Computed values

DD-r2SCANH with spin-orbit coupling predicts that BeGa<sub>2</sub>O<sub>4</sub> in Fd-3m, #227 has a computed band gap of 7.44 eV.
r2SCAN+rVV10 predicts that SrBiS<sub>2</sub>Br in Pnma, #62 has a formation energy from the elements of -1.44 eV atom⁻¹.
r2SCAN+rVV10 predicts that Y<sub>2</sub>Te<sub>5</sub>O<sub>13</sub> in P-1, #2 has a computed smallest direct gap of 3.50 eV.
r²SCAN gives Li<sub>6</sub>Tl<sub>2</sub>Si in Cmmm, #65 a V/N of 19.2 Å^3/atom.